First-principles data

| Compound | System | Theory | Remark | min. d(Mg–Mg), intracluster [Å] | Nearest-neighbor distance to a surface W atom [Å] | sum of the Bader charges of the cluster atoms [e] | net Hirshfeld spin moment of the cluster [μB] | Adhesion energy relative to the free cluster frozen in its supported geometry (positive = bound) [eV] |
|---|---|---|---|---|---|---|---|---|
| 3-atom Mg cluster on bare W-terminated WC(0001) | most stable 3D or vertical isomer | r²SCAN+rVV10 | the program warned about an electronic state; the heaped form may be barely stable, or a saddle | 2.95 | 2.93 | 1.09 | 0.5 | 2.82 |